Calculated properties

Task: estimate the HSE06-D3(BJ)//r2SCAN+rVV10 result for the reaction Hf(C2H5)4* → Hf vacancy + Hf(C2H5)4(g) at a top Hf atom (originally bonded to 6 F) on a-HfOF2 (periodic surface cell, 1.39 nm² in area) (remark: not checked against measurements; one site of one small amorphous model).
Answer: E_des of the etch product 2.21 eV

Q: What does ωB97M-V//r2SCAN+rVV10 give for the reaction Y(acac)* + 2 F* → YF2(acac)(g) at the added Y atom (originally bonded to 6 F) on YF3(010) plus one YF3 unit (periodic surface cell, 1.66 nm² in area) (remark: not checked against measurements)?
A: The E_des of the etch product is 3.08 eV.

Task: estimate the HSE06-D3(BJ)//r2SCAN+rVV10 result for the reaction Zr(OiPr)4* → Zr vacancy + Zr(OiPr)4(g) at a top Zr atom (originally bonded to 6 F) on beta-ZrF4 (100) (periodic surface cell, 1.54 nm² in area) (remark: not checked against measurements; a state may be metastable).
Answer: E_des of the etch product 3.93 eV

Q: What does rev-vdW-DF2//r2SCAN+rVV10 give for the reaction Fe(CH3)2* + F* → Fe vacancy + FeF(CH3)2(g) at a top Fe atom (originally bonded to 5 F) on FeF3(01-12) at its fivefold site (periodic surface cell, 1.33 nm² in area) (remark: not checked against measurements; a state may be metastable; its electronic state is in doubt)?
A: The E_des of the etch product is 3.28 eV.

Q: What does r2SCAN+rVV10 give for the reaction Mg(en)* + 2 F* → Mg vacancy + MgF2(en)(g) (en = ethylenediamine) at a top Mg atom (originally bonded to 5 F) on MgF2 (110) surface (periodic surface cell, 1.58 nm² in area) (remark: not checked against measurements)?
A: The E_des of the etch product is 6.71 eV.

Task: estimate the HSE06-D3(BJ)//r2SCAN+rVV10 result for the reaction Sc(NMe2)3* → Sc vacancy + Sc(NMe2)3(g) at a top Sc atom (originally bonded to 6 F) on ScF3(100) (6-fold coordinated site) (periodic surface cell, 1.62 nm² in area) (remark: not checked against measurements; a state may be metastable; includes a rearrangement of the surface; the vacancy's form may be peculiar to r2SCAN+rVV10).
Answer: E_des of the etch product 4.36 eV

Task: estimate the HSE06-D3(BJ)//r2SCAN+rVV10 result for the reaction Al(acnac)3* → Al vacancy + Al(acnac)3(g) (acnac = 4-iminopent-2-en-2-olate) at a top Al atom (originally bonded to 6 F) on (01-12) surface of α-AlF3 at its hexacoordinate site (periodic surface cell, 1.92 nm² in area) (remark: not checked against measurements; a state may be metastable; crowded by its periodic images).
Answer: E_des of the etch product 3.74 eV

Task: estimate the rev-vdW-DF2//r2SCAN+rVV10 result for the reaction Hf(CF3COO)3* + F* → Hf vacancy + HfF(CF3COO)3(g) at a top Hf atom (originally bonded to 6 F; already out on the surface, 6.3 Å from its lattice site) on fluorinated m-HfO2(-111) with 18.3 F/nm² (for a reconstructed variant of the surface, lateral cell area 1.31 nm²) (remark: not checked against measurements; includes a rearrangement of the surface; the surface has many rebuilt forms, and lower ones may exist; the surface is metastable, as it has a lower form).
Answer: E_des of the etch product 3.21 eV

Task: estimate the r2SCAN+rVV10 result for the reaction Sn(tfac)3* + F* → Sn vacancy + SnF(tfac)3(g) (tfac = trifluoroacetylacetonate) at a top Sn atom (originally bonded to 6 F) on SnF4 (001) surface (periodic surface cell, 1.65 nm² in area) (remark: not checked against measurements; a state may be metastable; crowded by its periodic images).
Answer: E_des of the etch product 3.64 eV

Task: estimate the r2SCAN+rVV10 result for the reaction Al(OCH3)3* + 3 H* (on O) → Al vacancy holding 3 H + Al(OCH3)3(g) at a top Al atom (originally bonded to 3 O) on clean (0001)-oriented α-Al2O3 slab (periodic surface cell, 1.37 nm² in area) (remark: not checked against measurements).
Answer: E_des of the etch product 7.26 eV

Q: What does ωB97M-V//r2SCAN+rVV10 give for the reaction Zr(acnac)3* + F* → ZrF(acnac)3(g) (acnac = 4-iminopent-2-en-2-olate) at the added Zr atom (originally bonded to 6 F) on β-ZrF4(100) with one additional formula unit of ZrF4 (periodic surface cell, 1.54 nm² in area) (remark: not checked against measurements; a state may be metastable)?
A: The E_des of the etch product is 3.57 eV.

Q: What does rev-vdW-DF2//r2SCAN+rVV10 give for the reaction Mn(PF3)* + 2 Cl* → Mn vacancy + MnCl2(PF3)(g) at a top Mn atom (originally bonded to 5 Cl) on MnCl2(10-14) (1.58 nm² cell) (remark: not checked against measurements)?
A: The E_des of the etch product is 2.39 eV.

Task: estimate the r2SCAN+rVV10 result for the reaction Ga(OCH3)3* → Ga(OCH3)3(g) at the added Ga atom (originally bonded to 6 F) on GaF3(01-12) with one added GaF3 unit (2.01 nm² cell) (remark: not checked against measurements).
Answer: E_des of the etch product 4.50 eV

Task: estimate the rev-vdW-DF2//r2SCAN+rVV10 result for the reaction Cu(TMEDA)* + Br* → Cu vacancy + CuBr(TMEDA)(g) (TMEDA = tetramethylethylenediamine) at a top Cu atom (originally bonded to 3 Br) on CuBr(110) (1.78 nm² cell) (remark: not checked against measurements; the whole slab distorted, so it may not be the real surface).
Answer: E_des of the etch product 1.64 eV

Q: What does ωB97M-V//r2SCAN+rVV10 give for the reaction Zn(OiPr)2* → Zn vacancy + Zn(OiPr)2(g) at a top Zn atom (originally bonded to 5 F) on ZnF2 (110) surface (periodic surface cell, 1.65 nm² in area) (remark: not checked against measurements; a state may be metastable)?
A: The E_des of the etch product is 4.38 eV.

Task: estimate the HSE06-D3(BJ)//r2SCAN+rVV10 result for the reaction In(dmae)3* → In vacancy + In(dmae)3(g) (dmae = 2-dimethylaminoethoxide) at a top In atom (originally bonded to 6 F) on InF3(01-12) (1.17 nm² cell) (remark: not checked against measurements; crowded by its periodic images).
Answer: E_des of the etch product 5.00 eV

Task: estimate the rev-vdW-DF2//r2SCAN+rVV10 result for the reaction Sn(Me2amd)3* + F* → Sn vacancy + SnF(Me2amd)3(g) (Me2amd = N,N'-dimethylacetamidinate) at a top Sn atom (originally bonded to 5 O and 1 F) on fluorinated rutile SnO2(110), with 9.3 F per nm² (1.29 nm² cell) (remark: not checked against measurements; a state may be metastable; crowded by its periodic images; sensitive to the slab's thickness).
Answer: E_des of the etch product 2.86 eV

Q: What does ωB97M-V//r2SCAN+rVV10 give for the reaction In(dmae)* + 2 F* → In vacancy + InF2(dmae)(g) (dmae = 2-dimethylaminoethoxide) at a top In atom (originally bonded to 3 O and 3 F) on fluorinated (111)-oriented slab of bixbyite In2O3 with 3.4 × 10¹⁴ fluorine atoms per cm² (periodic surface cell, 1.78 nm² in area) (remark: not checked against measurements)?
A: The E_des of the etch product is 6.58 eV.

Task: estimate the rev-vdW-DF2//r2SCAN+rVV10 result for the reaction Hf(CF3COO)4* → Hf vacancy + Hf(CF3COO)4(g) at a top Hf atom (originally bonded to 4 O and 3 Cl) on chlorinated (-111) facet of m-HfO2 carrying 9.2 Cl per square nanometre (periodic surface cell, 1.31 nm² in area) (remark: not checked against measurements; includes the strain of a crowded layer; may include a rearrangement of the surface).
Answer: E_des of the etch product 2.66 eV

Q: What does HSE06-D3(BJ)//r2SCAN+rVV10 give for the reaction PdH2* → Pd vacancy + PdH2(g) at a top Pd atom (originally bonded to 4 Cl) on α-PdCl2(110) (1.55 nm² cell) (remark: not checked against measurements; a state may be metastable)?
A: The E_des of the etch product is 3.82 eV.

Task: estimate the rev-vdW-DF2//r2SCAN+rVV10 result for the reaction NiCl2(PMe3)* → NiCl2(PMe3)(g) at the added Ni atom (originally bonded to 3 Ni) on (111) surface of nickel with one adatom (periodic surface cell, 1.30 nm² in area) (remark: not checked against measurements; a state may be metastable; a structure isn't fully relaxed; another spin state is close in energy).
Answer: E_des of the etch product 2.98 eV

Task: estimate the rev-vdW-DF2//r2SCAN+rVV10 result for the reaction Ni(tfac)2* + 2 H* (on O) → Ni vacancy holding 2 H + Ni(tfac)2(g) (tfac = trifluoroacetylacetonate) at a top Ni atom (originally bonded to 5 O) on NiO(100) at zero adsorbate coverage (periodic surface cell, 1.38 nm² in area) (remark: not checked against measurements; another spin state is close in energy; crowded by its periodic images).
Answer: E_des of the etch product 1.75 eV

Q: What does rev-vdW-DF2//r2SCAN+rVV10 give for the reaction La(dmae)2* + F* → La vacancy + LaF(dmae)2(g) (dmae = 2-dimethylaminoethoxide) at a top La atom (originally bonded to 9 F) on LaF3 (0001) surface (periodic surface cell, 1.33 nm² in area) (remark: not checked against measurements; a state may be metastable; crowded by its periodic images)?
A: The E_des of the etch product is 5.76 eV.

Task: estimate the HSE06-D3(BJ)//r2SCAN+rVV10 result for the reaction La(PEt3)2* + 3 Cl* → La vacancy + LaCl3(PEt3)2(g) at a top La atom (originally bonded to 8 Cl) on LaCl3 (10-10) surface (periodic surface cell, 1.96 nm² in area) (remark: not checked against measurements; a state may be metastable).
Answer: E_des of the etch product 4.58 eV

Q: What does rev-vdW-DF2//r2SCAN+rVV10 give for the reaction Co(OH)2* → Co vacancy + Co(OH)2(g) at a top Co atom (originally bonded to 5 Cl) on CoCl2(10-14) (1.49 nm² cell) (remark: not checked against measurements; a structure isn't fully relaxed)?
A: The E_des of the etch product is 2.71 eV.

Q: What does r2SCAN+rVV10 give for the reaction Ni(acnac)2* → Ni vacancy + Ni(acnac)2(g) (acnac = 4-iminopent-2-en-2-olate) at a top Ni atom (originally bonded to 5 Cl) on NiCl2 (10-14) surface (periodic surface cell, 1.44 nm² in area) (remark: not checked against measurements)?
A: The E_des of the etch product is 2.26 eV.

Q: What does RPBE//r2SCAN+rVV10 give for the reaction Zn(py)2* + 2 Cl* → Zn vacancy + ZnCl2(py)2(g) (py = pyridine) at a top Zn atom (originally bonded to 4 Cl) on ZnCl2(100) (δ polymorph) (periodic surface cell, 1.82 nm² in area) (remark: not checked against measurements)?
A: The E_des of the etch product is -0.26 eV.

Q: What does RPBE//r2SCAN+rVV10 give for the reaction Ba(NH3)* + 2 F* → Ba vacancy + BaF2(NH3)(g) at a top Ba atom (originally bonded to 7 F) on BaF2 (111) surface (periodic surface cell, 1.48 nm² in area) (remark: not checked against measurements)?
A: The E_des of the etch product is 4.01 eV.

Q: What does r2SCAN+rVV10 give for the reaction Ga(en)* + 3 F* → Ga vacancy + GaF3(en)(g) (en = ethylenediamine) at a top Ga atom (originally bonded to 3 F and 2 O) on fluorinated β-Ga2O3(010), with 11.6 F per nm² (1.37 nm² cell) (remark: not checked against measurements; the surface is metastable, as it has a lower form)?
A: The E_des of the etch product is 6.22 eV.

Task: estimate the r2SCAN+rVV10 result for the reaction Li(THF)* + F* → Li vacancy + LiF(THF)(g) at a top Li atom (originally bonded to 5 F) on LiF (100) surface (periodic surface cell, 1.18 nm² in area) (remark: not checked against measurements).
Answer: E_des of the etch product 3.83 eV

Task: estimate the ωB97M-V//r2SCAN+rVV10 result for the reaction Y(NMe2)2* + F* → Y vacancy + YF(NMe2)2(g) at a top Y atom (originally bonded to 3 O and 3 F) on fluorinated (111)-oriented slab of bixbyite Y2O3 with 3.1 × 10¹⁴ fluorine atoms per cm² (periodic surface cell, 1.94 nm² in area) (remark: not checked against measurements; a state may be metastable).
Answer: E_des of the etch product 7.84 eV

Q: What does rev-vdW-DF2//r2SCAN+rVV10 give for the reaction Ge(acac)4* + 4 H* (on O) → Ge vacancy holding 4 H + Ge(acac)4(g) at a top Ge atom (originally bonded to 5 O) on bare r-GeO2(110) (r = rutile) (periodic surface cell, 1.43 nm² in area) (remark: not checked against measurements; crowded by its periodic images; sensitive to the slab's thickness)?
A: The E_des of the etch product is 2.66 eV.